Computed values

Crystal & Symmetry & System & Theory & Remark & n at 589 nm (for ħω < direct Eg) & Δn at 589 nm (for hν < direct Eg) \\
\hline
LaYO3 & R-3 & gap: HSE06, wavelength: 589, thickness: 500 & r2SCAN with independent particles and HSE06's gap, at 589 nm & - & 1.96 & 0.000 \\
Tm₇P₃S₆ & P3̄1m, #162 & gap: HSE06, wavelength: 589, thickness: 500 & r2SCAN+rVV10 with independent particles and HSE06's gap, at 589 nm & 4f levels left out & 3.54 & 0.552 \\
In3AlO6 & R-3 & gap: HSE06, wavelength: 589, thickness: 500 & r2SCAN with independent particles and HSE06's gap, at 589 nm & - & 1.97 & 0.016 \\
Ga5O6N & C2/m & gap: G0W0, wavelength: 589, thickness: 500 & r2SCAN+rVV10 with independent particles and G0W0's gap, at 589 nm & - & 1.91 & 0.026 \\
Na₂Ca₆Mn₈Si₁₅H₃O₄₂(BO₃) & P1, #1 & gap: HSE06, wavelength: 589, thickness: 500 & r2SCAN+U with independent particles and HSE06's gap, at 589 nm & - & 1.72 & 0.034 \\